Computed values

FrZnBi (P-6m2), (11-20) surface, 11.7 Å film
functional: r²SCAN+SOC
remark: doubtful: it includes the strain energy of another functional's geometry
surface energy per unit area: 0.27 J m-2